compound	space group	functional	remark	formation enthalpy [eV atom⁻¹]
Ga$_{13}$P$_{2}$	R-3m, #166	SCAN	doubtful: it includes the strain energy of another functional's geometry	0.06
In6TeSe2S3	P3m1	optPBE-vdW	-	-0.52
Ga$_{3}$CdZn$_{2}$Sr$_{3}$Ba$_{3}$	Imm2, #44	GGA-PBEsol	-	-0.27
Mg6Ir2Ag	P-3m1	MS2	doubtful: it includes the strain energy of another functional's geometry	-0.20
Sr4Hg5La	P4/mmm	HSE	-	-0.55
CrTa$_{2}$HfC$_{3}$	R3m, #160	GGA-PBEsol	-	-0.57
Pb3CdSe4	I4/mmm	r²SCAN	-	-0.65
RuNi2Ga	P4/mmm	LDA	-	-0.13
In$_{7}$P$_{2}$As$_{3}$Sb$_{2}$	Cm, #8	vdW-DF2	doubtful: it includes the strain energy of another functional's geometry	-0.11
BiPb$_{4}$SbBr$_{2}$	P2/m, #10	PET-OMat-S (machine-learned potential)	-	-0.37
Bi$_{5}$InSr$_{2}$	Cmmm, #65	r2SCAN+SOC	-	-0.49
TaHf2S2Se4	Cm	PET-OMat-S (machine-learned potential)	doubtful: it includes the strain energy of another functional's geometry	-1.21
BaZrPI	R3m	HSE	doubtful: it includes the strain energy of another functional's geometry	-1.18
BiCu$_{2}$Ba$_{2}$SbF$_{2}$	P4mm, #99	vdW-DF-cx	doubtful: it includes the strain energy of another functional's geometry	-1.74
C$_{2}$H$_{8}$Cl$_{2}$N$_{4}$O$_{2}$Zn	P-1, #2	rVV10	-	-0.69
CaBi4O6Br2	I4/mmm	rVV10	-	-1.63